First-principles data

formula; symmetry; system; functional; remark; highest Γ-point phonon frequency [cm⁻¹]
Sr2CuO2Cl; R-3m; -; GGA-PBEsol; without LO-TO splitting; 649
Ti4RuPd; P4/mmm; -3% biaxial strain in the (001) plane, other dimensions held; PET-MAD-S 1.6 (machine-learned potential); without LO-TO splitting; 338
Mo2Ga2C; P63/mmc; -; GGA-PBEsol; without LO-TO splitting; 649
hexagonal Al₅NiY₃; P6̄2m, hexagonal; -; HSE06 hybrid DFT; without LO-TO splitting; 321